Simulation summary

The N-Sn pair (N_Si–Sn_Si) in diamond cubic elemental silicon (charge +1, C3v symmetry, atom: the defect's N, with 3 Si and 1 Sn as neighbours) was studied in r2SCAN (remark: may depend on the cell's size and k-points), where its on-site force constant (stiffest axis, with all other atoms held) equals 11.3 eV/Å², its on-site force constant (middle axis, with all other atoms held) equals 11.1 eV/Å² and its on-site force constant (softest axis, with all other atoms held) equals 8.04 eV/Å².